Calculated properties

crystal; symmetry; system; method; remark; result
uncovered (111) face of copper; -; "C atom (in C3H9Si; bonded to 3 H and Si; one of 3 alike) of the adsorbed product of the step SiHMe3 → SiMe3* + H*, coverage 1.14 per nm²"; r2SCAN ΔSCF on r2SCAN+rVV10 geometries; "its lab check passed, but had no case like this; the product may have lower forms"; C 1s core-level binding energy relative to E_F (calibrated against one experimental peak) 283.56 eV
bare anatase TiO2(101); -; "band of the Mo-O stretch of O bonded to Mo and two Ti (mixed with the symmetric Mo-O stretch of O bonded to Mo and Ti; one mode per cell) at the reacting site after the step MoO2Cl* → MoO2* + Cl* (earlier: MoO2Cl2 dissociates at its bond to Cl), 1.2 nm² cell"; rev-vdW-DF2; "not checked against measurements; the product may have lower forms; less sure, as it couples to atoms that were held"; I_IR per cell (E ⊥ surface) 24 km/mol
interface model of orthorhombic Hf0.5Zr0.5O2(100) on a-SiO2; -; "added N atom (bonded to 1 Zr at 1.95 Å and 2 Hf at 2.00 to 2.59 Å; 0.8 Å into the orthorhombic Hf0.5Zr0.5O2 from the interface) at an O vacancy with added N (charge -1; 0.8 Å into the orthorhombic Hf0.5Zr0.5O2 from the interface) in a stack"; HSE; "one small model of the interface; the alloy is an ordered stand-in"; N IAO charge (ground state) -0.86 e
clean Rh(111) single-crystal surface; -; ordered monolayer of the alcohol C18H38O (R-OH → RO* + ½ H2, R = octadecyl), 4.6 molecules per nm², 2 per cell; optB88-vdW on rev-vdW-DF2 geometries; not checked against measurements; reaction energy per molecule relative to the uncoated surface and gas-phase molecules (negative = favorable) -2.44 eV
reaction Mo(cyclo[C(CHCH3)CHCHCHCHCH])(PhEt)* → Mo(PhEt)* + cyclo[C(CHCH3)CHCHCHCHCH]* on Mo(111); -; PhEt: ethylbenzene; harmonic transition-state theory on r2SCAN+rVV10//rev-vdW-DF2; "the same calculation in rev-vdW-DF2 missed its lab check on barriers; an adsorbate's ring lies on the surface, and has nearly left its metal; the barrier may be too low, as DFT didn't follow the whole path"; "log10(k_f/s⁻¹) at 200 °C 7.4; log10(k_f/s⁻¹) at 300 °C 8.3; log10(k_f/s⁻¹) at 400 °C 9.0"
polar orthorhombic HfO2; Pca2_1; N-F pair (N_O–F_O), charge -1, spin 1/2, on the O site with 3 Hf at a mean 2.10 Å and the O site with 4 Hf at a mean 2.18 Å, about C1 symmetry, nucleus: Hf with 7 O at 2.04 to 2.24 Å, 3.37 Å from the atom with the most spin; r2SCAN on HSE06 geometries; "hardly checked against measurements for such a metal; this charge is never the stable one; the electron may be partly the host's own; the orbital term is left out, and may be large; the isotropic part lacks core polarization"; "isotropic component of the ¹⁷⁷Hf hyperfine tensor 29.0 MHz; dipolar ¹⁷⁷Hf hyperfine coupling constant T (A∥ = a_iso + 2T) -0.89 MHz"
CHC_ads → CH_ads + C_ads on TiSi2(131) (C54 structure, Si/Ti termination, a < b < c); -; -; harmonic transition-state theory on rev-vdW-DF2; this method missed its lab check on barriers; "log10(k_f/s⁻¹) at 200 °C -1.7; log10(k_f/s⁻¹) at 300 °C 0.9; log10(k_f/s⁻¹) at 400 °C 2.7"
SiH3CH3* → SiH2CH3* + H* on Ni/Si-terminated NiSi(111) with 5.2 preadsorbed CH3 per nm²; -; 1.16 nm² cell; r2SCAN+rVV10//rev-vdW-DF2; "the same calculation in rev-vdW-DF2 missed its lab check on clean surfaces' barriers; DFT didn't follow the whole path"; "reaction barrier measured from the adsorbed reactant 0.41 eV; reverse barrier referenced to the products adsorbed separately 0.70 eV; transition-state energy relative to that on the clean surface, both referenced to the gas phase 0.44 eV"
F at a subsurface interstitial site of Si-terminated NiSi2(111); -; the most weakly bound atom of an adsorbed layer of 5.9 F atoms/nm² (3 per cell), with the others left on the surface, most stable site up to 2.58 Å deep; BEEF-vdW on rescaled rev-vdW-DF2 geometries; the same calculation in rev-vdW-DF2 missed its lab check on pure metals; energy relative to adsorbed F 3.23 eV
bare (110)-oriented InAs substrate; -; etch step Br2(g) → Br (on 1 As) + Br (on 1 In) (Br2 breaking its Br-Br bond), 1.57 nm² cell; transition-state theory on RPBE//r2SCAN+rVV10; "not checked against measurements; a barrierless path may exist; the saddle may be that of another motion"; "log10 of the rate constant in s⁻¹ for reaction from the adsorbed state at 25 °C 8.9; log10 of the rate constant in s⁻¹ for reaction from the adsorbed state at 250 °C 10.4; log10 of the rate constant in s⁻¹ for reaction from the adsorbed state at 600 °C 11.2"
CuInP2S6-type monolayer of CuSbP2Se6; -; in a form with the mobile ion in the middle plane, moved towards the other metal, on the polar form's lattice; r2SCAN+rVV10; not checked against measurements; relative energy with respect to the polar structure 8.26 meV per 10-atom cell
single gas-phase pair of neutral Mn and Tc atoms; -; lowest electronic state found, head-on collision, by centre-of-mass energy; scalar-relativistic CCSD(T); "not checked against measurements; a point of its curve is missing"; closest-approach distance at 30 eV 1.214 Å
gaseous Ga(NCO)2; -; name: bis(isocyanato)gallium; G0W0@ωB97X-D3(BJ)//ωB97X-D3(BJ); not checked against measurements; ionisation energy of occupied level 13, counted from the highest, degenerate levels grouped 34.1 eV
clean (10-10) facet of AlN; -; ordered monolayer of the thiol C12H10S (R-SH → RS* + H*, R = biphenyl-4-yl, H* on a surface anion), 3.24 molecules per nm², 1 per cell; r2SCAN+rVV10 on rev-vdW-DF2 geometries; "this kind of calculation missed its lab check; such changes were mostly too negative"; ΔΦ (vacuum level shift, no band bending) -0.44 eV
the aqueous conversion of [Sn(C2H6O7P2)(OH)(H2O)]⁻ (distorted seesaw, singlet, ligand bound by 2 phosphoryl O, protonated at alcohol O and phosphoryl O ×2) to [Sn(C2H6O7P2)(OH)]⁻ (trigonal pyramidal, singlet, ligand bound by 2 phosphoryl O, protonated at alcohol O and phosphoryl O ×2); -; "balanced by liquid water; ligand, in any protonation state: 1-hydroxyethane-1,1-diphosphonate"; r2SCAN-D4/SMD//B3LYP-D4 with no outer waters; not checked against measurements; standard-state Gibbs free energy change (25 °C) -2.9 kJ mol⁻¹
amorphous oxide of Ga and Zn in the atomic ratio 5:1; -; "O atom (neighbours Ga at 1.83 Å (which has 4 O), Ga at 1.94 Å (5 O), Ga at 1.96 Å (4 O); 2.61 Å from the defect) at an O vacancy holding two H (charge 0; as two H on metals; the missing O was bonded to 3 Ga; nearest metals Ga at 1.8 Å, Ga at 2.1 Å, Ga at 2.2 Å, Ga at 3.1 Å and Zn at 3.4 Å)"; r²SCAN; "such values missed their lab check; a learned potential made the glass"; "¹⁷O C_Q 5.68 MHz; EFG asymmetry parameter η 0.52"
amorphous In-Ga oxide (In:Ga = 1:1); -; "Ga atom (neighbours O at 1.80, 1.82, 1.85 and 1.93 Å; nearest metal In at 3.00 Å; 3.06 Å from the defect) at interstitial H (charge +1; as a hydroxyl; nearest metals In at 2.5 Å, Ga at 2.5 Å, Ga at 2.7 Å, Ga at 3.1 Å and Ga at 3.1 Å)"; LAK ΔSCF on r2SCAN geometries; "not checked against measurements; a learned potential made the glass; includes a lasting rearrangement of the glass; without the cell's charged background, about 0.2 eV higher per unit of positive charge"; Ga 2p core-level binding energy shift relative to the Ga average in the defect-free film 0.58 eV
HfSiO4; I41/amd; La on Hf's site next to Y on Hf's site, charge 0, spin 1, about C1 symmetry, nucleus: Si with 4 O at 1.60 to 1.62 Å, 6.25 Å from the atom with the most spin; HSE; "the defect's images may have set the spin's place; the isotropic part lacks core polarization"; "eigenvalue of A(²⁹Si) closest to zero 14.9 MHz; ²⁹Si principal hyperfine coupling constant (intermediate in magnitude) 15.3 MHz; largest-magnitude principal component of A(²⁹Si) 15.4 MHz"
complex of one oxygen vacancy and 2 fluorine atoms near the a-ZrO2/a-Al2O3 interface; -; 0.1 Å into the amorphous Al2O3 from interface 1; r²SCAN; "one site in one model; shallow levels aren't counted; includes a wider rearrangement of the stack"; thermodynamically stable charge state with E_F at the valence band maximum of amorphous ZrO2 3 e
amorphous Ga-Zn oxide (Ga:Zn = 1:2); -; "O atom (bonded to 2 Ga and 1 Zn; 3.09 Å from the defect) at interstitial H (charge -1; as H on metal; nearest metals Ga at 1.6 Å, Ga at 2.4 Å, Zn at 3.0 Å, Zn at 3.2 Å and Zn at 3.3 Å)"; HSE06 on r2SCAN geometries; "such values missed their lab check; a learned potential made the glass; usually not the lowest form at this charge; includes a lasting rearrangement of the glass"; ¹⁷O C_Q 5.99 MHz
alpha-quartz SiO2; P3_221; Cu-Mg pair (Cu_i–Mg_Si), charge +2, spin 3/2, about C1 symmetry, nucleus: O with 1 Si at 1.62 Å, 1 Mg at 1.91 Å and 1 Cu at 1.92 Å, 3.24 Å from the atom with the most spin; r2SCAN on HSE06 geometries; the sign means little, as η is near 1; ¹⁷O quadrupole coupling constant -4.32 MHz
β-Si3N4(0001) (NH2: 6.0/nm², NH: 6.0/nm²); -; reaction NH2* + H2O2 → OOH* + NH3 (surface group's replacement), 1.50 nm² cell; HSE06-D3(BJ)//r2SCAN+rVV10 with a CCSD(T) cluster correction; not checked against measurements; "E_ads before reaction (negative = bound) -0.61 eV; overall reaction energy ΔE (isolated reactants → isolated products) -0.37 eV; reaction energy from isolated reactants to adsorbed products (before desorption) -0.67 eV; E_des of the gas-phase product 0.30 eV"
tantalum nitride Ta2N; P-31m; Ar_i migration; RPBE on rescaled r2SCAN geometries; "not checked against measurements; the lowest interstitial has a host atom off its site, which may take a high barrier to reach; in the undisturbed crystal it would dissolve less, bind to vacancies more strongly and perhaps move faster; the small cell strains the saddle, raising its energy"; "activation barrier for 3D migration neglecting zero-point vibrational energy 1.19 eV; energy barrier to diffusion in 3D with zero-point vibrational energy from r2SCAN 1.19 eV"
amorphous oxide of In and Ga in the atomic ratio 1:5; -; "O atom (bonded to 3 Ga; 3.58 Å from the defect) at interstitial H (charge +1; as a hydroxyl; nearest metals Ga at 2.4 Å, Ga at 2.6 Å, Ga at 2.7 Å, In at 2.8 Å and In at 2.9 Å)"; HSE06 on r2SCAN geometries; "such values missed their lab check; a learned potential made the glass"; ¹⁷O C_Q 5.63 MHz